According to r2SCAN+rVV10, the etch step H2O2(g) → H2O (near the surface, with no covalent bond to it) + O (on the site's own Si and its neighbour Si), with the surface's Si-Si (the named bond) parted (the first reaction of H2O2 near the Si-Si chain bond of (*Si)(*SiH)SiF2; once the site has reacted with 1 HF) on Si(110), with one H on each top Si atom (1.25 nm² cell) (remark: its k-points omit Γ, so the gap may be too wide) has a position of the slab's highest filled level prior to reaction, with the vacuum level set to zero of -5.50 eV and an E_LUMO − E_vac of the slab before reaction of -3.45 eV.
According to r2SCAN+rVV10, the etch step (*O)3Si(OCH3) + H2O(g) → (*O)2Si(OCH3)(OH) + *OH (H2O breaking the Si-O back bond) on SiO2(101) surface in the α-cristobalite phase with a silanol number of 4.9 OH/nm² (single silanols) (1.63 nm² cell) has a position of the slab's highest filled level prior to reaction, with the vacuum level set to zero of -7.68 eV, an E_LUMO − E_vac of the slab before reaction of -1.42 eV and a transition-state shift in the cell's outward dipole moment, referenced to the surface before the step of 0.08 e Å.